First-principles data

r²SCAN gives Heusler YAu2In [Fm-3m] a phonon-limited resistivity at 300 K along the best direction in r2SCAN of 20.98 μΩ cm, a ratio of the highest to the lowest resistivity by direction in r2SCAN of 1.00, a phonon-limited resistivity at 77 K by Ziman's formula in r2SCAN of 4.82 μΩ cm, a rise of the phonon-limited resistivity with temperature at 300 K in r2SCAN of 0.339 % per K, a Drude lifetime of the electrons at 300 K in r2SCAN of 5.7 fs and a plasma energy in r2SCAN of 6.40 eV.
r²SCAN predicts that a (311)-oriented MoZn7 surface [Fm-3m] has a surface energy of 1.35 J/m².
r²SCAN gives a (110)-oriented MgPt8 surface [I4/mmm] a surface energy of 1.98 J/m².
r2SCAN+rVV10, harmonic predicts that TlBaAg2Te4 [I4mm] has a lowest phonon among the waves that double the cell (negative if imaginary) by r2SCAN of 15 cm⁻¹, a highest phonon at Γ without the LO shift by r2SCAN of 126 cm⁻¹, a lowest optical phonon at Γ (negative if imaginary) by r2SCAN of 22 cm⁻¹, a mean phonon frequency by r2SCAN of 77 cm⁻¹, a zero-point energy by r2SCAN of 14.2 meV per atom and a ratio of the lowest phonon gap's upper edge to its lower (1 if there is no gap) by r2SCAN of 1.
r2SCAN, from the optical spectrum predicts that Fe5Pt4 [I4/mmm] has a plasma energy of the free electrons of 5.65 eV.
r2SCAN+U predicts that CuV5O12 [C2] has a largest atomic moment of 1.43 μB, a magnetisation of 0.10 T and a lead of parallel spins over the best other order of 2 meV per magnetic atom.
r²SCAN predicts that the (110) surface of GaNb3O9 [Pmc21] has a surface energy of 0.89 J/m².
r²SCAN gives the (10-11) surface of Fe6SiB2 [P-62m] a work function of 4.05 eV.
Boltzmann equation in PBEsol gives HgSnAs2 [I-42d] (temperature: 300) a mean width of the phonons, as a share of their frequency, at 300 K by the Boltzmann equation in PBEsol of 2.01 % and a share of the lattice thermal conductivity that is tunnelling between modes at 300 K by the Boltzmann equation in PBEsol of 5.56 %.
r2SCAN+rVV10 gives NaInGeSe4 [P21/c] a volume of 29.4 Å³ per atom.
r2SCAN+rVV10 gives a (130)-oriented Cs4NbO4 surface [I-4] a surface energy of 0.12 J/m².
r2SCAN+U, with HSE06's ε∞ predicts that Sm2MnTiO6 [P21/c] has a static dielectric constant of 27.1.
strained cells' levels (r2SCAN, without spin-orbit coupling) gives InSbS4 [P2/m] an electrons' deformation potential of 1.0 eV.
r2SCAN+rVV10 predicts that Sr2SiS4 [P21] has a net magnetic moment of 0.00 μB per atom.
HSE predicts that Cd2ZnS3 [Cc] has a calculated band gap of 2.44 eV.
r²SCAN predicts that a (100)-oriented ZrTa3N4 surface [Pm-3m] has a surface energy of 1.26 J/m².
r2SCAN+rVV10 gives Ca4MnTe5 [I-4] a bulk modulus of 30 GPa.
r²SCAN gives GaSiO3 [P-31m] a lattice thermal conductivity along a at 300 K by the Boltzmann equation in r2SCAN of 49.70 W/(m K), a lattice thermal conductivity along b at 300 K by the Boltzmann equation in r2SCAN of 49.70 W/(m K), a lattice thermal conductivity along c at 300 K by the Boltzmann equation in r2SCAN of 30.01 W/(m K), a free path beyond which half of the heat is carried at 300 K by the Boltzmann equation in r2SCAN of 295.7 nm, a mean lattice thermal conductivity with one isotope of each element at 300 K by the Boltzmann equation in r2SCAN of 43.72 W/(m K) and a share of the heat-carrying phonons' scattering that is by four-phonon collisions at 300 K by the Boltzmann equation in r2SCAN of 2.1 %.
r²SCAN gives ThSi2-type barium digermanide [I41/amd] a formation energy of -0.58 eV per atom.
r2SCAN+U gives Bi2NiMnO6 [C2/c] a density of 8.87 g/cm³ and an energy above competing phases of 15 meV/atom.
HSE gives Ga2Ge2S5 [Pna21] a calculated band gap of 2.75 eV.
at 0 K, r2SCAN gives MgZn2S3 [Cc] a largest clamped Pockels coefficient r of 1.51 pm/V, a largest clamped n³r over the permittivity along the field of 2.05 pm/V and a clamped n³r in the best direction of 16.0 pm/V.
the Boltzmann equation for a metal (on r2SCAN's electron-phonon coupling, with PBEsol's spin-orbit correction) gives Re2C [R3m] (spin-orbit: if heavy) a phonon-limited resistivity at 300 K in r2SCAN, with any correction for spin-orbit coupling of 17.35 μΩ cm, a phonon-limited resistivity at 300 K along the best direction in r2SCAN, with any correction for spin-orbit coupling of 12.93 μΩ cm, a ratio of the highest to the lowest resistivity by direction in r2SCAN, with any correction for spin-orbit coupling of 1.62, a mean free path of electrons at 300 K in r2SCAN, with any correction for spin-orbit coupling of 6.2 nm, a Drude lifetime of the electrons at 300 K in r2SCAN, with any correction for spin-orbit coupling of 8.4 fs and a resistivity at 300 K of a square wire 8 nm wide in r2SCAN, with any correction for spin-orbit coupling of 17.8 μΩ cm.
r²SCAN gives PaSc3Ru3 [R3m] a volume of 19.1 Å³ per atom.